First-principles data

Crystal  System  Functional  Remark  Mean nearest-neighbor cation–anion distance in cation layer 1 from the polarization's positive face [Å]  Mean nearest-neighbor cation–anion distance in cation layer 2 from the polarization's positive face [Å]  Mean nearest-neighbor cation–anion distance in cation layer 3 from the polarization's positive face [Å]  Mean nearest-neighbor cation–anion distance in cation layer 4 from the polarization's positive face [Å]  Mean nearest-neighbor cation–anion distance in cation layer 5 from the polarization's positive face [Å]  Mean nearest-neighbor cation–anion distance in cation layer 6 from the polarization's positive face [Å]
polar o-phase (Pca21) Hf0.5Zr0.5O2 (011) film with 8 layers of metal ions and vacuum on both sides  polar axis c, Hf and Zr in alternate planes, with 2 × (F⁻ added on the positive face and O replaced by F on the negative face) per 37 Å² cell  r2SCAN+rVV10  not checked against measurements; it may have no barrier to the lower form; only metastable  2.076  2.134  2.134  2.151  2.155  2.145